First-principles data

formula & space group & case & theory & result \\
\hline
Co1 I1 Te1 & P2$_1$/m, No. 11 & 2D form, 1 ML & HSE06+BSE & ground-state direct-exciton binding energy 0.549 eV; lowest optically allowed excitonic transition energy 1.092 eV \\
As2 O8 Sr1 Zr1 & C2/m, No. 12 & - & HSE06+BSE & ground-state direct-exciton binding energy 1.043 eV; lowest optically allowed excitonic transition energy 4.471 eV; BSE refractive index at 589 nm 1.835 \\